DFT results

With DFT-PBEsol, we obtain for Sn₃SSeTe [Cm, #8] (using the Ge₃SSeTe cell parameters) a mean distance to the nearest neighbour of 2.786 Å and a mean distance from the Sn site to its first shell of neighbours of 2.831 Å. With DFT-r2SCAN, we obtain for Pd5CdP [P4/mmm] (on the lattice of Pd5GaP) a mean distance to the nearest neighbour of 2.489 Å and a mean distance from the Cd site to its 12 nearest neighbours of 2.794 Å. With DFT-r2SCAN, we obtain for PtCuTiMg [I-4m2, #119] (using the MgTiIrPt cell parameters) a mean distance to the nearest neighbour of 2.708 Å and a mean distance from the Cu site to its 12 nearest neighbours of 2.787 Å. With DFT-r2SCAN, we obtain for SnLa₂N [R-3m, #166] (using the Y₂SnN cell parameters) a mean distance to the nearest neighbour of 2.652 Å and a mean distance from the La site to its 3 nearest neighbours of 2.483 Å. With DFT-r2SCAN, we obtain for AlPtTiLi [F-43m, #216] (using the LiTiPtIn cell parameters) a mean distance to the nearest neighbour of 2.741 Å and a mean distance from the Al site to its 8 nearest neighbours of 2.741 Å. With r²SCAN+D3(BJ), we obtain for mercury oxide [P3₂21, #154] (remark: doubtful) a mean distance to the nearest neighbour of 2.036 Å, a shortest distance from Hg to its first shell of neighbours of 2.036 Å and a longest distance from Hg to its first shell of neighbours of 2.036 Å. Calculations on Zr₂S₃Te [P3m1, #156] (+1% (0001) biaxial strain, out-of-plane dimension fixed) with r²SCAN+rVV10 yield a mean distance to the nearest neighbour of 2.629 Å, a shortest distance from S to its first shell of neighbours of 2.546 Å and a longest distance from S to its first shell of neighbours of 2.593 Å. With DFT-r2SCAN, we obtain for GeTiO₄ [Pmma, #51] (using the HfTiO₄ cell parameters) a mean distance to the nearest neighbour of 1.892 Å and a mean distance from the Ge site to its 5 nearest neighbours of 1.919 Å.